Calculated properties

When a wurtzite Al0.67Sc0.33N(0001) thin-film capacitor with its top and bottom W(110) electrodes shorted together (8 cation planes thick, ordered alloy with zigzag chains of the rarer cation, bcc W strained to fit the film, abrupt single-domain model, with 1/3 N removed for each outermost cation at its top interface, polarized away from the top interface, at the interface that the polarization points toward) is calculated with r2SCAN+rVV10 (remark: not checked against measurements), the areal density of contacts from the film's N to the electrode's W is 1.2 per nm², the shortest length of contacts from the film's N to the electrode's W is 2.73 Å, the mean length of contacts from the film's N to the electrode's W is 2.73 Å, the areal density of contacts from the film's Al to the electrode's W is 20.5 per nm², the shortest length of contacts from the film's Al to the electrode's W is 2.75 Å and the mean length of contacts from the film's Al to the electrode's W is 3.06 Å.